{"formula": "amorphous Ta2O5 with 4.7 OH per nm²", "case": "Br atom (bonded to Ta of the surface; accepting an H bond from O) of reacted HBr (split into Br (on Ta) and H (on O)), coverage 0.79 per nm²", "xc": "r2SCAN+rVV10", "remark": "one small patch, and a learned potential made the glass; the surface is metastable, as it has a lower form; other products may be lower", "bromine–tantalum bond distance to the surface [Å]": 2.70, "H···A hydrogen-bond length (accepted from O) [Å]": 2.31, "vertical distance above the highest heavy atom of the adsorbate-free surface [Å]": -0.6}